Calculated properties

dirubidium chromium tetrachloride (0 0 1) (space group No. 139), 7.9 Å film by TM => work function Φ 2.49 eV
Al5PAs2Sb2 (space group R3m), neutral Cu interstitial, 40-atom cell, from the pure elements by r2SCAN => defect formation energy 1.63 eV
ordered AlAs0.25Sb0.75 (11-20) (space group No. 156), 8.5 Å film by LDA (remark: doubtful: it includes the strain energy of another functional's geometry) => specific surface energy 0.65 J m⁻²
chalcopyrite copper aluminum selenide, Ir substitutional on Al (Ir_Al), 1 in 10 by HSE06 => total spin magnetic moment of the cell 2 μB, maximum spin magnetic moment on a single atom 1.078 μB
LaYAsSb (11-20) (space group No. 160), 4.3 Å film by AM05 => VBM depth below vacuum 3.88 eV
Sb3Te2Se2 (space group C2/m) by r2SCAN+D3(BJ)-ATM (remark: doubtful: it includes the strain energy of another functional's geometry) => heat of formation -0.12 eV/atom
Zr2PtGe2 (space group No. 127), neutral Zr vacancy (V_Zr), 30-atom cell by PBEsol (remark: doubtful: the average over energy may be far from the value at the Fermi level itself, and can even change the other way) => electronic DOS in a window of about ±0.4 eV centered on the Fermi energy 0.474 states/eV per atom
RuIr3 (10-10) (space group No. 194), 9.4 Å film by PBEsol => electronic DOS in a window of about ±0.2 eV centered on the Fermi energy 1.346 states/eV per atom
Ag2AlGaSTe3 (space group P1) by PBEsol => harmonic mean of the directional hole effective masses 0.204 m_0, GH 18.20 GPa, VRH-averaged elastic modulus E 49.00 GPa, mixing energy relative to Ag2Ga2STe3 and Ag2Al2STe3 in the C2 structure 0.642 meV/atom, isotropic Poisson ratio (VRH) 0.346, longitudinal sound velocity vl (polycrystalline) 3.738 km s⁻¹
BaCu (11-20) (space group No. 166), 8.7 Å film by HSE06 => electronic DOS in a window of about ±0.2 eV centered on the Fermi energy 0.545 states/eV per atom
SrCa4O5 (space group C2/m), (010) surface, 6.8 Å film by HISS => calculated Eg 3.85 eV
RuNi4 (1 1 0) (space group No. 87), 11.9 Å film by r2SCAN+rVV10 => electronic DOS in a window of about ±0.2 eV centered on the Fermi energy 1.542 states/eV per atom
hexagonal Laves phase TaV2, neutral Ta vacancy (Vac_Ta), 36-atom cell by r2SCAN+SOC => electronic DOS in a window of about ±0.4 eV centered on the Fermi energy 1.059 states/eV per atom
stannite Cu2HgGeS4 (space group No. 121), As substitutional on Hg (As_Hg), 1 in 4 by HSE06 => calculated energy separation between the highest filled and lowest empty states 0.000 eV
OsSbTe (space group P21/c), (100) surface, 12.1 Å film by HSE06 (remark: doubtful: it includes the strain energy of another functional's geometry) => specific surface energy 1.18 J m⁻²
Hf2Ni4ZnIn (10-10) (space group No. 164), 7.2 Å film by PBEsol => electronic DOS in a window of about ±0.2 eV centered on the Fermi energy 0.594 states/eV per atom
Cs2I3Br (space group Cm) by HSE06 => mean shortest distance from Br to any other atom 3.114 Å, mean shortest distance from I to any other atom 2.972 Å
In9Sn2Bi (space group No. 123), neutral Sn-on-In antisite defect (Sn_In) (site 3 of 4), 24-atom cell, from the pure elements by PET-OMat-S (machine-learned potential) (remark: doubtful: it relaxed to a cell whose proportions differ from the given one's by over 8%) => defect formation energy 0.01 eV
Ti3InN2 (space group No. 194), neutral Ti self-interstitial (Ti_i), 48-atom cell, from the pure elements by PBEsol => defect formation energy 6.10 eV
K2HfTaO6 (space group Fm-3m) by optB88-vdW => electronic DOS in a window of about ±0.4 eV centered on the Fermi energy 0.473 states/eV per atom
SnSi5C6 (space group No. 146), N substitutional on C (N_C) (site 2 of 4), 1 in 24 by r2SCAN => cell length a 5.465 Å, cell parameter along the c axis 15.52 Å, average bond length at the dopant site (4 nearest neighbors) 1.955 Å, volumetric strain based on volume per atom -0.161 %
HfH2Se2 (0 1 0) (space group No. 12), 11.4 Å film by mBEEF => VBM depth below vacuum 6.14 eV
Pt5NiP (space group No. 123), Fe substitutional on Ni (Fe_Ni), 1 in 4 by PBEsol+DMFT => largest local d moment surviving at long times in the paramagnet 3.077 μB, largest equal-time local magnetic moment of any d shell 3.196 μB
Ba3SiO5 (space group I4/mcm) by PBE0 => calculated widest band gap in the vicinity of the Fermi level 5.730 eV, calculated energy separation between the highest filled and lowest empty states 5.730 eV